According to PBEsol on r2SCAN+rVV10 geometries, an orthorhombic (Pca2_1) Hf0.5Zr0.5O2(001) ferroelectric capacitor with Ta-terminated TaN(111) electrodes at zero bias (6 cation planes thick, ordered alloy, rock-salt TaN strained to fit the film, abrupt single-domain model, polarization counted from cubic fluorite) (remark: the same calculation in HSE06 missed its lab check; the film is so thin that its interfaces distort its middle; an electrode reconstructed) has a Φn (P pointing away from the interface) of 0.88 eV, an EC − EF at the interface that the polarisation points towards of 1.40 eV, a hole barrier height for polarization directed away from the interface of 3.22 eV and a p-type Schottky barrier with polarisation pointing towards the interface of 2.70 eV.
According to r²SCAN, an In atom (bonded to 6 O; 2.58 Å from the defect) at interstitial H (charge +1; as a hydroxyl; nearest metals Zn at 2.4 Å, In at 2.6 Å, Ga at 2.7 Å, In at 3.1 Å and In at 3.1 Å) in non-crystalline In–Ga–Zn oxide with [In]:[Ga]:[Zn] = 3:1:1 (remark: such values missed their lab check, which had only other elements; a learned potential made the glass) has a ¹¹⁵In nuclear quadrupole coupling constant (C_Q) of 132 MHz and an EFG tensor asymmetry of 0.78.
According to HSE06 on r2SCAN geometries, an O atom (bonded to 2 In and 3 Zn; 2.96 Å from the defect) at an O vacancy holding one H (charge +1; as H on metal; the missing O was bonded to 3 In and 1 Zn; nearest metals In at 2.0 Å, In at 2.4 Å, In at 2.5 Å, Zn at 2.9 Å and In at 3.4 Å) in amorphous In-Ga-Zn oxide (In:Ga:Zn = 5:1:3) (remark: such values missed their lab check; a learned potential made the glass; the structure isn't a minimum in HSE06) has a C_Q(¹⁷O) of -1.87 MHz.
According to r²SCAN, an O atom (neighbours Zn at 1.96 Å (which has 4 O), In at 2.05 Å (5 O), Zn at 2.09 Å (5 O), Zn at 2.27 Å (4 O); 2.55 Å from the defect) at interstitial H (charge -1; as H on metal; nearest metals Zn at 1.6 Å, Zn at 1.7 Å, Ga at 2.3 Å, Zn at 2.8 Å and In at 3.1 Å) in non-crystalline In–Ga–Zn oxide with [In]:[Ga]:[Zn] = 1:3:6 (remark: not checked against measurements; a learned potential made the glass; usually not the lowest form at this charge; without the cell's charged background, about 0.2 eV higher per unit of positive charge; with the core hole its sign may differ) has an initial-state O 1s core-level shift (CLS) from the mean O binding energy in the defect-free film of 0.02 eV and an initial-state chemical shift of the O 1s XPS binding energy from the same atom's defect-free value of -0.45 eV.
According to HSE06 on r2SCAN+rVV10 geometries, Ca/W co-substituted Pca2₁ Hf0.5Zr0.5O2 (Ca on 6.25% of cation sites, W on 6.25% of cation sites) (stress-free, one quasi-random Hf14Zr14Ca2W2O64 cell, uniform polarization reversal with oxygen crossing the cation planes, through Pbcm) has a calculated band gap (at the transition state) of 3.82 eV.
According to r²SCAN, InP (F-43m) with Si on 1.56% of the In sites (3.1×10²⁰ cm⁻³) (periodic array of neutral dopants, at the undoped r2SCAN+rVV10 lattice, no spin-orbit coupling) (remark: not checked against measurements) has a Fermi level position above the conduction band edge of the undoped host in the rigid-band approximation (RBA) at the same electron count of 0.819 eV and a N(EF) of the undoped host with rigid bands filled to the same electron concentration of 2.4e+21 per eV per cm³.
According to r2SCAN+rVV10//rev-vdW-DF2, the reaction CHCCHO* → CHCCO* + H* on Cu(111) (remark: the same calculation in rev-vdW-DF2 missed its lab check) has a barrier height from the adsorbed reactant to the transition state of 1.28 eV and a transition-state energy referenced to the vapor-phase reactant of -1.04 eV.
At the r2SCAN-D4//ωB97X-D3(BJ) level, the gas-phase dissociative ionization e⁻ + nPrCOOH → CH2C(O)OH⁺ (rearranged) + C2H5 + 2 e⁻ (parent molecule: butyric acid) shows a thermochemical threshold at 0 K of 11.68 eV.
According to CCSD(T)//ωB97X-D3(BJ), the gas-phase dissociative electron attachment e⁻ + SbH2Ph → SbHPh⁻ + H (remark: not checked against measurements) has a thermochemical threshold at 0 K of 1.24 eV.
According to transition-state theory on r2SCAN+rVV10, the reaction Mo(PhEt)2 → Mo(PhEt)* + PhEt (Mo(PhEt)2 = bis(ethylbenzene)molybdenum) at a full inhibitor layer of acetylacetone (enol) (bound by Hacac + NH2* → C5H7O2* + NH3; 3.4 per nm²), less one molecule per cell, on amorphous Si3N4 with 4.3×10¹⁴ cm⁻² NH2 and 4.3×10¹⁴ cm⁻² NH (1.16 nm² cell, gas at 10 Pa) (remark: not checked against measurements; crowded by its periodic images; from a constrained structure, not a true saddle; its edge-sharing tetrahedra may be unusually reactive; one patch of a glass that a learned potential made; the slab has a lower form; the true top may be higher; with estimated vibrations) has a log10(ν / s⁻¹) of the reaction out of the adsorbed state at 250 °C of 11.1 and a log10 of the forward rate constant from the adsorbed state (s⁻¹) at 250 °C of -22.5.
According to r2SCAN ΔSCF on r2SCAN+rVV10 geometries, an O atom (in C5H13O2Si; bonded to C and Si; accepting an H bond from O; one of 2 alike) of the adsorbed product of the step O-H* + Si(nPr)(OMe)3 → O-Si(nPr)(OMe)2* + MeOH on a-SiO2 (4.1 OH/nm²) (coverage 0.69 per nm²) (remark: its lab check passed, but had no case like this; one small patch, and a learned potential made the glass; the surface is metastable, as it has a lower form; the product may have lower forms) has an O 1s core ionization energy (relative to the vacuum level of the surface with no adsorbate, calibrated using one experimental peak) of 538.57 eV, an O 1s binding energy shift relative to the substrate peak of 0.37 eV, an O 1s CLS in the initial-state approximation, relative to the substrate peak of 0.28 eV and a ΔBE_final(O 1s) vs. substrate peak of 0.09 eV.
At the HSE06-D3(BJ)//r2SCAN+rVV10 level, the reaction Ge2H6(g) → GeH3* + GeH3* (dissociative adsorption) at two bonded surface atoms (bare Ge and bare Ge) on H-terminated Ge(110) except at the reaction site (1.36 nm² cell) (remark: r2SCAN+rVV10 missed its lab check on barriers; other bonds change too; the product isn't quite the equation's) shows a reverse activation barrier Ea(rev) of 0.92 eV.
At the CCSD(T)//ωB97X-D3(BJ) level, gaseous AlMe(OH) (name: hydroxo(methyl)aluminium) (remark: not checked against measurements) shows an ionisation energy (vertical) of 7.43 eV, a first adiabatic ionization energy of 6.60 eV, a vertical electron affinity of 0.88 eV, an AEA of 1.13 eV and a vertical electron detachment energy of the anion of 1.34 eV.
According to PBEsol + non-self-consistent spin-orbit coupling on rescaled r2SCAN geometries, Nb in Im-3m (remark: not checked against measurements) has a ballistic conductance per cross-sectional area of the bulk crystal for [111] transport at room temperature of 1.92 ×10¹⁵ S/m².
At the LAK on r2SCAN geometries level, an H atom (neighbours Zn at 1.65 Å (which has 3 O), Zn at 1.95 Å (5 O); nearest O at 2.69 and 2.78 Å) at an O vacancy holding one H (charge 0; as H on metal; the missing O was bonded to 1 In, 1 Ga and 1 Zn; nearest metals Ga at 2.0 Å, In at 2.0 Å, Zn at 2.1 Å, Zn at 2.8 Å and Ga at 3.0 Å) in amorphous InGaZnO4 quenched at 3 K/ps (remark: a learned potential made the glass; it may ionize in a larger cell; this form is never the stable one in HSE06) shows a s contribution to the local spin moment in the PAW sphere of 0.037 electrons.
At the transition-state theory on ωB97M-V//PBE0-D3(BJ) level, the gas-phase reaction SiCl3(NiPr2) → SiHCl3 + iPrN=CMe2 (remark: not checked against measurements) shows a log10 k_uni (s⁻¹) in the high-pressure limit at 200 °C of -17.4, a log10 k_uni (s⁻¹) in the high-pressure limit at 300 °C of -12.1 and a log10 k_uni (s⁻¹) in the high-pressure limit at 400 °C of -8.3.
According to r²SCAN, an O atom (of a hydroxyl; neighbours Ga at 1.90 Å (which has 4 O), In at 2.28 Å (6 O), In at 2.56 Å (7 O); H at 0.979 Å; 0.98 Å from the defect) at interstitial H (charge +1; as a hydroxyl; nearest metals Ga at 2.4 Å, In at 2.7 Å, Ga at 3.0 Å, Ga at 3.0 Å and In at 3.1 Å) in a-In-Ga-O (cation ratio In:Ga = 1:1) (remark: such values missed their lab check; a learned potential made the glass; the sign means little, as η is near 1) has a C_Q(¹⁷O) of 5.99 MHz and an EFG tensor asymmetry of 1.
According to r2SCAN+rVV10, the reaction [C5H7O2]* + MoOF4 → F* + [C5H7O2]MoOF3* at a full inhibitor layer of acetylacetone (enol) (bound by Hacac → C5H7O2* + ½ H2; 2.7 per nm²) on clean W(110) surface (1.48 nm² cell) (remark: not checked against measurements; an unconfirmed saddle) has an energy of the transition state with respect to the separated reactants of -0.54 eV.
At the LAK on r2SCAN geometries level, an In atom (neighbours O at 2.09, 2.09 and 2.28 Å; nearest metal Ga at 3.04 Å; 2.22 Å from the defect) with the most spin in its sphere at an O vacancy holding one H (charge 0; as H on metal; the missing O was bonded to 2 In and 1 Ga; nearest metals Ga at 1.8 Å, In at 2.2 Å, In at 2.3 Å, Ga at 3.0 Å and Ga at 3.4 Å) in a-In-Ga-O (cation ratio In:Ga = 1:2) (remark: a learned potential made the glass; this form is never the stable one in HSE06) shows a s contribution to the local spin moment in the PAW sphere of 0.247 electrons, an α minus β p-electron population in the atom's PAW sphere of 0.101 electrons and a d-projected spin population within the atomic PAW sphere of -0.007 electrons.
At the PBEsol on r2SCAN geometries level, the antiphase boundary on (110) in ZnS in F-43m (after sliding sideways from the ideal structure, with 10×10²⁰ free holes per cm³) (remark: not checked against measurements) shows a fault energy per unit area of 1983 mJ/m².
At the binary-encounter-Bethe (BEB) theory on Hartree-Fock orbitals with an ωB97M-V threshold level, gaseous POCl2 (name: dichlorooxophosphorus) (remark: not checked against measurements) shows a peak electron-impact total ionization cross section (TICS) of 9.51 Å² and an electron energy at which the ionization cross section peaks of 79 eV.
According to RPBE, a single Al adatom at an In-substituted B-type step of Al(111), with every second edge atom replaced by In (remark: the adatom is metastable, as it's lower once it enters or rearranges the surface; the added element's arrangement is assumed) has an adsorption energy difference between the foot of the step and the terrace (step minus terrace, negative if the step is favored) of -0.449 eV.
At the LDA level, undoped tetragonal Hf0.25Zr0.75O2 (P42/nmc) with charge-uncompensated vacancies on 4.69% of O sites (stress-free, one quasi-random Zr24Hf8O61 cell) (remark: the same calculation in r2SCAN+rVV10 missed its lab check) shows a mean static dielectric constant at fixed strain of 44.9, a smallest principal component of the clamped static dielectric tensor of 20.6, a second-largest principal static permittivity at constant strain of 55.5 and a largest principal static εr at constant strain of 58.7.
According to PBE0-D3(BJ)/SMD//B3LYP-D4, F⁻-mediated splitting of SiH(GeH3)(OH)-GeH3 (SiGe model cluster) at its Si–Ge bond under aqueous conditions (3 further explicit waters, etchant at 1 mol/L, associative path) (remark: this method missed its lab check; ωB97M-V's barriers for Ge and SiGe are far above those from measured etch rates) has a Δ‡G at 25 °C (greatest increase from the reactants or any preceding local minimum) of 43.4 kJ mol⁻¹ and a log10 of the pseudo-first-order Eyring rate constant per bond in s⁻¹ at 25 °C and 1 mol/L etchant of 5.2.